Calculated properties

Calculations on an F atom (in F4Mo; bonded to Mo; accepting an H bond from O; one of 4 alike) of the adsorbed product of the step O-H* + O-MoF5* → (O)2MoF4* + HF (earlier: MoF6 binds at O-H and loses F as HF) on hydroxylated α-Al2O3(0001), with 15.3 bridging OH per nm² (coverage 0.73 per nm²) with PBEsol ΔSCF on r2SCAN+rVV10 geometries (remark: not checked against measurements; the product may have lower forms) yield a F 1s XPS chemical shift referenced to the F atom bonded to Mo in the free MoF6 molecule of -4.86 eV.
Calculations on an F atom (in ClF, which has no bond to the surface; bonded to Cl) of reacted ClF3 (split into ClF (with no bond to the surface), CH3F (with CH3 from the slab, with no bond to the surface) and F (on Si)) on CH3-functionalized α-cristobalite SiO2(101) with 4.9 Si–CH3 sites/nm² (adsorption density 0.61 nm⁻²) with PBEsol ΔSCF on r2SCAN+rVV10 geometries (remark: not checked against measurements; other products may be lower; less sure, as electrons probably drifted into a level that the hole pulls down) yield a ΔEB(F 1s) vs. the mean for inequivalent Cl-bound F in ClF3(g) of -1.20 eV.
Calculations on an F atom (in ClF, which has no bond to the surface; bonded to Cl; accepting an H bond from O) of reacted ClF3 (split into ClF (with no bond to the surface) and 2 × F (on Hf)) on a-HfO2 (6.7 OH/nm²) (adsorption density 0.84 nm⁻²) with HSE06 ΔSCF on r2SCAN+rVV10 geometries (remark: not checked against measurements; one small patch, and a learned potential made the glass; other products may be lower; less sure, as electrons probably drifted into a level that the hole pulls down) yield a ΔEB(F 1s) vs. the mean for inequivalent Cl-bound F in ClF3(g) of -3.39 eV.